Formula & Symmetry & Case & Functional & Remark & Result \\
\hline
Nd1 Sb3 Te6(10-1) slab & P21/m, #11 & - & r²SCAN+rVV10 & - & specific surface energy 0.24 J m⁻² \\
Sc3Te2Se2 & C2/m & (101) surface & r²SCAN+rVV10 & - & work function 3.90 eV \\
In1 Sn3 Y2 & Cmmm, #65 & - & r²SCAN & - & transport spin polarization (negative if minority spins dominate) 0.00 %; smallest unscreened plasma frequency for any polarisation direction 4.65 eV; maximum directional plasma frequency ω_p,max 5.64 eV; ρλ figure of merit 16.0 10⁻¹⁶ Ω m²; best-axis resistivity scaling figure of merit ρ_0 × λ 13.0 10⁻¹⁶ Ω m²; resistivity × electron MFP, worst axis 19.2 10⁻¹⁶ Ω m² \\
barium zinc orthosilicate (BaZnSiO4) & P63, #173 & (0001) surface plane & r²SCAN+rVV10 & may be polar & specific surface energy 1.25 J m⁻² \\